Simulation summary

| crystal | symmetry | case | theory | remark | result |
|---|---|---|---|---|---|
| cobalt nickel germanide (Co3NiGe2) | Pm, #6 | +1.5% shear, axes [100] and [010] | GGA-PBEsol | - | average nearest-neighbor distance ⟨dNN⟩ 2.347 Å; minimum distance from Co to its nearest neighbors 2.319 Å; maximum first-shell bond length around cobalt 2.761 Å |
| Ni3Cu3Sn2 | R-3m | - | LDA (VWN) | - | electronic density of states near the Fermi level (within about 0.2 eV) 0.434 states/eV per atom |
| LiSbS3 | R3c, #161 | - | PET-OMAD-S (machine-learned potential) | - | elastic constant C44 27.38 GPa; Hill-averaged Poisson ratio 0.282; polycrystalline longitudinal sound velocity 4.692 km/s; S-wave velocity of the polycrystalline material 2.585 km/s; ΘD (elastic) 316.6 K |
| Mn2Co4SiSb | R-3m, #166 | - | DFT-LDA | doubtful | cell length c 19.86 Å |
| SnSi2CGe2 | I-4m2, #119 | under biaxial strain of +0.8% in the (001) plane | r²SCAN | - | half-trace of the in-plane stress tensor (compression negative) 1.199 GPa |
| HfSnSi2O8 | I-4m2, #119 | under biaxial strain of +3% in the (110) plane | GGA-PBEsol | - | computed minimum direct band gap 2.124 eV |
| CrMnP2S6 | C2, #5 | ε_biax = +1.5% in the (001) plane, all other strains zero | vdW-DF | - | magnetization M 0.82 μ_B/atom |
| K2PdF4 | I4/mmm | -1% biaxial strain in the (001) plane | GGA-PBEsol | - | electronic density of states near the Fermi level (within about 0.2 eV) 0.247 states/eV per atom |
| lithium bismuth vanadium oxide (Li2BiVO6) | P4/m, #83 | - | MACE-MPA-0 (machine-learned potential) | - | K0 118 GPa |
| Tl3PBr6 | Fm-3m, #225 | at 1 GPa | HSE | - | computed Eg 0.80 eV |
| Li2FeTe2 | P-4m2 | +1% biaxial strain in the (001) plane | GGA-PBE | not the ground state | magnetization M 0.80 μ_B/atom |
| calcium lanthanum iron oxide (Ca2LaFeO6) | R-3, #148 | at the lattice parameters of Sr2LaFeO6 | PW91+U | - | maximum atom-resolved spin moment 3.019 μB |